When Ge<sub>3</sub>TeSe<sub>2</sub> (space group P-3m1) is calculated with optB86b-vdW, the formation enthalpy is -0.18 eV per atom.
We ran r2SCAN meta-GGA on MoCu<sub>6</sub>O<sub>8</sub> (space group Pm-3) and found that its formation enthalpy is -0.93 eV per atom.
We ran r2SCAN meta-GGA on ThLi<sub>4</sub>Ge<sub>2</sub> (space group P4<sub>2</sub>/mnm) and found that its formation enthalpy is -0.53 eV per atom.
We ran r2SCAN meta-GGA on ZrLa<sub>4</sub>ON<sub>4</sub> (space group R-3m) (spin-paired calculation) and found that its formation enthalpy is -1.92 eV per atom.
When Hg<sub>8</sub>Sm<sub>3</sub> (space group R-3m) is calculated with r2SCAN+rVV10, the formation enthalpy is -0.50 eV per atom.
When Ru<sub>2</sub>YCP (space group Cmcm) is calculated with r2SCAN meta-GGA, the formation enthalpy is -0.78 eV per atom.
We ran HSE06+D3 on ErSCl (space group Pmmn) and found that its formation enthalpy is -2.48 eV per atom.
When AlSiO<sub>3</sub> (space group P-31m) is calculated with r2SCAN meta-GGA, the formation enthalpy is -2.94 eV per atom.
When chalcopyrite-type ZnSiP<sub>2</sub> is calculated with r2SCAN+rVV10, the formation enthalpy is -0.39 eV per atom. Experimentally, it has a formation enthalpy of -123.9 kJ/mol, or -0.321 eV/atom.
When CeLiF<sub>5</sub> (space group I4<sub>1</sub>/a) is calculated with r2SCAN+rVV10, the formation enthalpy is -3.79 eV per atom.
When CdBi<sub>4</sub>O<sub>9</sub> (space group P2/c) is calculated with r2SCAN meta-GGA, the formation enthalpy is -1.10 eV per atom.
We ran r2SCAN meta-GGA on AlSe (space group R3m) and found that its formation enthalpy is -0.84 eV per atom.
When Ga<sub>2</sub>CdGeAs<sub>4</sub> (space group I-42m) is calculated with r2SCAN+rVV10, the formation enthalpy is -0.28 eV per atom.
We ran r2SCAN meta-GGA on ZrHf<sub>2</sub>N<sub>4</sub> (space group Pnma) and found that its formation enthalpy is -1.80 eV per atom.
When Ba<sub>3</sub>O (space group Cmme) is calculated with r2SCAN meta-GGA, the formation enthalpy is -1.38 eV per atom.
We ran HSE06 hybrid DFT on Li<sub>2</sub>GeO<sub>3</sub> (space group Cmc2<sub>1</sub>) and found that its formation enthalpy is -2.04 eV per atom.